Calculated properties

Within HSE06 ΔSCF on r2SCAN geometries, As on Ga's site next to Se on As's site in zinc-blende GaAs (F-43m) (charge +1, atom: Ga with 3 As at 2.42 to 2.45 Å and 1 Se at 2.46 Å, 2.5 Å from the defect) (remark: such values missed their lab check, which had only other elements; one k-point can split like atoms by about 0.3 eV) is found to have a Ga 2p XPS chemical shift relative to the defect-free host of 0.41 eV. Within LAK ΔSCF on r2SCAN geometries, a Ga atom (neighbours O at 1.78, 1.85 and 1.86 Å; H at 1.57 Å; nearest metal Zn at 2.83 Å; 1.57 Å from the defect) at an O vacancy holding two H (charge 0; as two H on metals; the missing O was bonded to 2 Ga and 1 Zn; nearest metals Ga at 1.7 Å, Zn at 1.8 Å, Ga at 2.1 Å, Ga at 3.0 Å and Ga at 3.3 Å) in amorphous gallium-zinc oxide (2:1 Ga:Zn) (remark: not checked against measurements; a learned potential made the glass) is found to have a Ga 2p BE shift vs. mean Ga BE of the defect-free film of -0.72 eV. Within r2SCAN ΔSCF, a Ga atom (neighbours O at 1.81, 1.86, 1.87 and 1.90 Å; nearest metal Ga at 3.09 Å) in amorphous In-Ga-Zn oxide (In:Ga:Zn = 1:3:2) (defect-free, quenched sample 6) (remark: not checked against measurements; a learned potential made the glass) is found to have a Ga 2p BE shift vs. mean Ga BE of the defect-free film of -0.05 eV. Within r2SCAN ΔSCF, Be on Ga's site next to a vacancy of O in β-Ga2O3 (C2/m) (charge -1, on the O site with 3 Ga at 1.84 to 1.94 Å and the Ga site with 6 O at 1.94 to 2.07 Å, atom: Ga with 3 O at 1.90 to 1.95 Å and 1 Ga at 2.43 Å, 1.6 Å from the defect) (remark: such values missed their lab check, which had only other elements) is found to have a Ga 2p XPS chemical shift vs. the equivalent site in the defect-free crystal of -0.78 eV, a Ga 2p core-level binding energy shift relative to the average over Ga sites in the perfect crystal of -0.74 eV, a Ga 2p BE shift due to initial-state effects, relative to the same lattice site in the pristine bulk of -0.37 eV and a final-state contribution to the Ga 2p core-level shift relative to the same site in the perfect crystal of -0.41 eV. Within r2SCAN ΔSCF, the vacancy–scandium complex (V_Ga–Sc_Ga) in GaN (charge -3, atom: Ga with 4 N at 1.84 to 2.00 Å, 3.1 Å from the defect) (remark: such values missed their lab check, which had only other elements) is found to have a Ga 2p XPS chemical shift relative to the defect-free host of -1.39 eV, an initial-state component of the gallium 2p XPS chemical shift, referenced to the defect-free host of -1.38 eV and a final-state contribution to the Ga 2p core-level shift relative to the perfect crystal of -0.01 eV. Within r2SCAN ΔSCF on HSE06 geometries, a Ga atom (bonded to 2 O at 1.81 to 1.85 Å, 1 N at 2.20 Å and 1 Si at 2.48 Å; 1.3 Å from the defect's centre; 1.4 Å into the amorphous SiO2 from the interface at the N face (000-1) of GaN) at an O vacancy (charge 0; 1.7 Å into the amorphous SiO2 from the interface at the N face (000-1) of GaN) in a stack of SiO2 on the polar faces of GaN (remark: atoms' shifts narrowly missed their lab check; one small model of the interface; includes this model's interface dipole) is found to have a Ga 2p BE shift (reference: mean line position inside defect-free GaN) of -0.23 eV. A Ga atom (with a share of the trapped electrons; neighbours O at 1.86, 1.94, 1.97 and 2.02 Å; nearest metal Ga at 2.60 Å; 1.61 Å from the defect) at an O vacancy (charge 0; the missing O was bonded to 3 Ga; nearest metals Ga at 1.4 Å, Ga at 1.6 Å, Ga at 2.0 Å, Ga at 2.8 Å and Zn at 3.1 Å) in amorphous Ga-Zn oxide (Ga:Zn = 5:1) was studied in LAK ΔSCF on r2SCAN geometries (remark: not checked against measurements; a learned potential made the glass), where its Ga 2p BE shift vs. mean Ga BE of the defect-free film equals -0.56 eV. A Ga atom (neighbours O at 1.85, 1.93, 1.95 and 2.05 Å; H at 1.65 Å; nearest metal Ga at 2.85 Å; 1.65 Å from the defect) at an O vacancy with two H 4.0 and 5.8 Å away (charge +2; as one H on metal and a hydroxyl; the missing O was bonded to 3 Ga; the metals nearest to the vacant site are Ga at 2.1 Å, Ga at 2.2 Å, Ga at 2.6 Å, Ga at 2.8 Å and Ga at 3.0 Å) in amorphous indium-gallium oxide (1:5 In:Ga) was studied in HSE06 ΔSCF on r2SCAN geometries (remark: not checked against measurements; a learned potential made the glass; includes a lasting rearrangement of the glass; without the cell's charged background, about 0.2 eV higher per unit of positive charge), where its Ga 2p BE shift vs. mean Ga BE of the defect-free film equals 0.15 eV. A Ga atom (neighbours O at 1.93, 1.95, 1.96, 1.99, 2.03 and 2.16 Å; nearest metal Ga at 2.90 Å) in amorphous indium-gallium oxide (3:1 In:Ga) (quenched sample no. 8, free of defects) was studied in r2SCAN ΔSCF (remark: not checked against measurements; a learned potential made the glass), where its Ga 2p BE shift vs. mean Ga BE of the defect-free film equals -0.15 eV. A Ga atom (neighbours O at 1.89, 1.89, 1.94, 2.04 and 2.04 Å; nearest metal Ga at 3.08 Å; 3.77 Å from the defect) at interstitial H (charge +1; as a hydroxyl; nearest metals In at 2.6 Å, In at 2.8 Å, In at 2.8 Å, Ga at 3.3 Å and In at 3.6 Å) in amorphous indium-gallium oxide (2:1 In:Ga) was studied in LAK ΔSCF on r2SCAN geometries (remark: not checked against measurements; a learned potential made the glass; without the cell's charged background, about 0.2 eV higher per unit of positive charge), where its Ga 2p BE shift vs. mean Ga BE of the defect-free film equals 0.14 eV. Within PBEsol ΔSCF on HSE06 geometries, a Ga atom (bonded to 3 N at 1.93 to 1.94 Å; 2.0 Å from the defect's centre; 6.2 Å into the GaN from the interface at the Ga face (0001) of GaN) at an N vacancy (charge +1; 6.2 Å into the GaN from the interface at the N face (000-1) of GaN) in a stack of pseudomorphic Al0.25Ga0.75N on GaN(0001) (remark: atoms' shifts narrowly missed their lab check; one small model of the interface; the alloy is an ordered stand-in) is found to have a Ga 2p BE shift (reference: mean line position inside defect-free GaN) of 0.50 eV, a Ga 2p ΔBE (initial-state part, ref. mean BE inside GaN without the defect) of 0.91 eV and a final-state shift ΔE_fin(Ga 2p) relative to the defect-free GaN interior mean of -0.41 eV. A Ga atom (with a share of the trapped electrons; neighbours O at 1.88, 1.99, 2.03 and 2.08 Å; nearest metal In at 2.74 Å; 1.72 Å from the defect) at an O vacancy (charge 0; the missing O was bonded to 1 In and 2 Ga; nearest metals In at 1.6 Å, Ga at 1.7 Å, Ga at 2.4 Å, Ga at 3.2 Å and Ga at 3.7 Å) in amorphous indium-gallium oxide (1:2 In:Ga) was studied in LAK ΔSCF on r2SCAN geometries (remark: not checked against measurements; a learned potential made the glass), where its Ga 2p BE shift vs. mean Ga BE of the defect-free film equals -0.19 eV. Within HSE06 ΔSCF on r2SCAN geometries, a Ga atom (neighbours O at 1.82, 1.84, 1.86 and 1.87 Å; nearest metal Zn at 2.87 Å) in amorphous gallium-zinc oxide (1:5 Ga:Zn) (quenched sample no. 7, free of defects) (remark: not checked against measurements; a learned potential made the glass) is found to have a Ga 2p BE shift vs. mean Ga BE of the defect-free film of 0.20 eV. Within r2SCAN ΔSCF, the carbon–gallium complex (C_i–Ga_Si) in 4H-SiC (4H polytype, charge +1, on the Si site with 4 C at 1.89 to 1.90 Å and the C site with 4 Si at 1.89 Å, atom: Ga with 5 C at 1.95 to 2.47 Å, part of the defect) (remark: such values missed their lab check, which had only other elements) is found to have a Ga 2p core-level shift with respect to Ga_Si in the -1 charge state of 1.52 eV, an initial-state component of the Ga 2p XPS chemical shift, referenced to gallium substituting for silicon in the -1 charge state of 1.57 eV and a final-state component of the Ga 2p CLS (vs. Ga_Si with q = -1) of -0.05 eV. A Ga atom (bonded to 1 H at 1.75 Å and 3 O at 1.79 to 1.83 Å; bonded to the added H; 0.5 Å into the β-Ga2O3 from the interface) at an O vacancy with added 2 H (charge +2; 2.4 Å into the β-Ga2O3 from the interface) in a stack of amorphous Al2O3 on the (-201) surface of β-Ga2O3 was studied in r2SCAN ΔSCF on HSE06 geometries (remark: atoms' shifts narrowly missed their lab check; one small model of the interface; the glass has partly ordered), where its total Ga 2p core-level shift referenced to the mean line of defect-free β-Ga2O3 equals 0.84 eV. A Ga atom (bonded to 3 N at 1.94 to 1.98 Å; 1.9 Å from the defect's centre; 4.0 Å into the Al0.25Ga0.75N from the interface at the N face (000-1) of Al0.25Ga0.75N) at an N vacancy (charge +1; 3.3 Å into the Al0.25Ga0.75N from the interface at the N face (000-1) of Al0.25Ga0.75N) in a stack of Al0.25Ga0.75N capped with Si3N4 on its polar surfaces was studied in PBEsol ΔSCF on HSE06 geometries (remark: atoms' shifts narrowly missed their lab check; one small model of the interface), where its Ga 2p BE shift (reference: mean line position inside defect-free Al0.25Ga0.75N) equals 0.43 eV, its Ga 2p ΔBE (initial-state part, ref. mean BE inside Al0.25Ga0.75N without the defect) equals 0.85 eV and its final-state shift ΔE_fin(Ga 2p) relative to the defect-free Al0.25Ga0.75N interior mean equals -0.42 eV. Within r2SCAN ΔSCF, a Ga atom (neighbours O at 1.79, 1.84, 1.85 and 1.90 Å; nearest metal Ga at 3.08 Å; 2.46 Å from the defect) at interstitial H (charge +1; as a hydroxyl; nearest metals Ga at 2.4 Å, Ga at 2.5 Å, Zn at 2.8 Å, Zn at 2.8 Å and Ga at 3.0 Å) in amorphous gallium-zinc oxide (1:1 Ga:Zn) (remark: not checked against measurements; a learned potential made the glass; without the cell's charged background, about 0.2 eV higher per unit of positive charge) is found to have a Ga 2p BE shift vs. mean Ga BE of the defect-free film of 0.26 eV. A Ga atom (with a share of the trapped electrons; neighbours O at 1.88, 1.89 and 1.93 Å; nearest metal Ga at 2.56 Å; 1.48 Å from the defect) at an O vacancy with one H 2.8 Å away (charge -1; as H on metal; the missing O was bonded to 2 Ga and 2 Zn; the metals nearest to the vacant site are Ga at 1.5 Å, Ga at 1.6 Å, Zn at 2.5 Å, Zn at 2.8 Å and Ga at 3.6 Å) in amorphous InGaZnO4 of low density (5.24 g/cm³) was studied in HSE06 ΔSCF on r2SCAN geometries (remark: not checked against measurements; a learned potential made the glass; metals trap two of the electrons, and in HSE06 such forms are almost never as stable as charge +1; without the cell's charged background, about 0.2 eV higher per unit of positive charge), where its Ga 2p BE shift vs. mean Ga BE of the defect-free film equals -0.52 eV. A Ga atom (bonded to 5 O at 1.86 to 2.04 Å; 2.8 Å from the defect's centre; 1.0 Å into the amorphous InGa3Zn2O8 from the interface) at interstitial O (charge 0; 0.9 Å into the amorphous InGa3Zn2O8 from the interface) in a stack of a-Al2O3/a-InGa3Zn2O8 stack was studied in PBEsol ΔSCF on HSE06 geometries (remark: atoms' shifts narrowly missed their lab check; one small model of the interface), where its Ga 2p chemical shift relative to the same atom in the absence of the defect equals 0.14 eV, its initial-state component of the Ga 2p CLS vs. the same atom in the defect-free cell equals 0.17 eV and its final-state contribution to the Ga 2p core-level shift relative to the same atom without the defect equals -0.03 eV. Within r2SCAN ΔSCF, a Ga atom (neighbours O at 1.83, 1.85, 1.90 and 1.91 Å; nearest metal Zn at 2.93 Å) in amorphous oxide with a metal composition of In:Ga:Zn = 1:3:6 (quenched sample no. 5, free of defects) (remark: not checked against measurements; a learned potential made the glass) is found to have a Ga 2p BE shift vs. mean Ga BE of the defect-free film of 0.08 eV. The metal atom (of those within 4 Å) whose 1s level changes most at an O vacancy (charge +2) in amorphous oxide with a metal composition of In:Ga:Zn = 1:1:2 was studied in HSE06 ΔSCF on r2SCAN geometries (remark: not checked against measurements; a learned potential made the glass; without the cell's charged background, about 0.2 eV higher per unit of positive charge; some sites aren't minima in HSE06; most sites include a lasting rearrangement of the glass), where its mean Ga 2p core-level binding-energy shift over 6 Ga sites (relative to the Ga mean in the defect-free film) equals 0.59 eV, its lowest shift in Ga 2p core-electron binding energy (ΔCEBE) among 6 gallium sites, measured from the gallium mean in the defect-free film equals 0.29 eV and its Ga 2p core-level shift (CLS) from the mean Ga 2p BE of the defect-free film, maximum across the 6 sites that are Ga equals 1.15 eV. A Ga atom (neighbours O at 1.82, 1.89 and 1.94 Å; H at 1.60 Å; nearest metal Zn at 3.19 Å; 1.6 Å from the defect) at an O vacancy holding one H (charge -1; as H on metal; the missing O was bonded to 1 In, 1 Ga and 1 Zn; nearest metals Ga at 1.8 Å, Zn at 2.1 Å, In at 2.6 Å, Zn at 3.0 Å and Ga at 3.2 Å) in amorphous oxide with a metal composition of In:Ga:Zn = 1:2:1 was studied in HSE06 ΔSCF on r2SCAN geometries (remark: not checked against measurements; a learned potential made the glass; it may ionize in a larger cell; metals trap two of the electrons, and in HSE06 such forms are almost never as stable as charge +1; without the cell's charged background, about 0.2 eV higher per unit of positive charge), where its Ga 2p BE shift vs. mean Ga BE of the defect-free film equals 0.27 eV. A Ga atom (with a share of the trapped electrons; neighbours O at 1.85, 1.90 and 1.94 Å; nearest metal In at 2.61 Å; 1.68 Å from the defect) at an O vacancy (charge 0; the missing O was bonded to 1 In and 2 Ga; nearest metals In at 1.6 Å, Ga at 1.7 Å, Ga at 2.2 Å, Zn at 3.4 Å and Zn at 3.5 Å) in amorphous In-Ga-Zn oxide (In:Ga:Zn = 2:1:1) was studied in LAK ΔSCF on r2SCAN geometries (remark: not checked against measurements; a learned potential made the glass), where its Ga 2p BE shift vs. mean Ga BE of the defect-free film equals -0.82 eV. A Ga atom (bonded to 4 O at 1.82 to 1.95 Å; 3.2 Å from the defect's centre; 3.3 Å into the amorphous InGaZnO4 from the interface) at an O vacancy with 2 N in place of 2 O beside it (charge +2; 1.1 Å into the amorphous InGaZnO4 from the interface) in a stack of a-SiO2/a-InGaZnO4 stack was studied in HSE06 ΔSCF (remark: atoms' shifts narrowly missed their lab check; one small model of the interface; includes a wider rearrangement of the stack; an unsure alignment), where its Ga 2p chemical shift relative to the same atom in the absence of the defect equals 0.87 eV.